At the GGA-PBEsol level, the (110) surface of Mo2C (Pnnm) (10.4 Å film) shows a surface energy of 3.11 J/m2.
According to HISS, Au2PbYb2 (P4/mbm) has a density of states within about 0.4 eV of the Fermi level of 0.362 states/eV per atom.
At the PBEsol+DMFT level, Fe3Ir12Mo (P4/mmm) (remark: not the ground state) shows a largest lasting moment of a d shell in the paramagnet of 1.381 μB and a largest instantaneous moment of a d shell of 2.238 μB.
At the r²SCAN level, Ru3TaTi2 (Cmmm) shows a lattice constant a of 4.389 Å, a lattice constant b of 13.13 Å, a lattice constant c of 3.104 Å, a density of 10.77 g/cm³, a mean distance to the nearest neighbour of 2.666 Å and a shortest distance between two atoms of 2.654 Å.